Computed values

Compound & Symmetry & Case & Method & Remark & Result \\
\hline
(100) Co$_2$RhNb$_2$ surface & No. 127 & 6.7 Å film & r2SCAN & - & work function 4.06 eV \\
(11-20) ordered Hf$_{0.5}$Zr$_{0.25}$Ti$_{0.25}$N surface & No. 166 & 6.3 Å film & HSE06 & doubtful: it includes the strain energy of another functional's geometry & E$_{surf}$ 2.92 J m⁻² \\
InBiO2 & P63/mmc & (10-10) surface, 11.6 Å film & PBEsol & - & work function 4.07 eV \\
UOS & P4/nmm & (100) surface, 3.7 Å film & PBEsol & doubtful & work function 4.35 eV \\